crystal, space group, case, functional, remark, result, lab value
ordered Ga0.8Al0.2As, "I-4m2, No. 119", -, GFN1-xTB (tight binding), without LO-TO splitting, maximum zone-center phonon frequency (no LO-TO splitting) 337 cm^-1, -
ordered Ca0.25Sr0.75S, "P4/mmm, No. 123", "under biaxial strain of +3% in the (100) plane, other dimensions fixed", r2SCAN, -, avg. NN distance rNN 3.003 Å; shortest Sr–neighbor distance in the first coordination shell 3.008 Å; longest center-to-vertex distance in the Sr coordination polyhedron 3.157 Å, -
Ti2HfZn, I4/mmm, -, HSE06, -, D(E) averaged from about 0.2 eV below to about 0.2 eV above EF 0.764 states/eV per atom; avg. Fermi velocity vF 2.567 10⁵ m/s, -
MgCd3S4, R3m, -, PET-OMAD-S (machine-learned potential), -, atomic volume 24.2 Å^3/atom, -
ordered K0.5Na0.5TlI2, "P2/m, No. 10", -3% [100] uniaxial strain, revM11, -, calculated bandgap 7.71 eV, -
ordered TiMnAl0.5Ga1.5, "I4mm, No. 107", -, r2SCAN, doubtful, "VRH shear modulus G 69.05 GPa; VRH Young's modulus 170.6 GPa; frequency of the highest optical mode at Γ in the computed cell 310.4 cm^-1; E_mix (ref. TiMnAl2 and TiMnGa2, both P4/mmm) -1.905 meV/atom; Poisson's ratio from the Hill-averaged bulk and shear moduli 0.235; longitudinal sound speed in the polycrystalline material 5.679 km s⁻¹", -
galena (PbS), -, +1.5% [110] uniaxial strain, LDA, -, calculated minimum direct band gap 0.248 eV, "unstrained PbS (rocksalt, Fm-3m): smallest direct gap 0.41 eV (300 K, direct)"
NbPt3, "P4/mmm, No. 123", constrained to the MoPt3 lattice, BEEF-vdW, -, D(E) averaged from about 0.2 eV below to about 0.2 eV above EF 0.788 states/eV per atom; avg. Fermi velocity vF 5.696 10⁵ m/s, -